Simulation summary

When cubic Ir$_3$PtSn$_8$ in Pm$\bar{3}$m is calculated with LDA (remark: doubtful: it includes the strain energy of another functional's geometry), the ΔH$_{mix}$ relative to PtSn$_2$ (Fm$\bar{3}$m) and IrSn$_2$ (Fm$\bar{3}$m) is -20.89 meV atom⁻¹.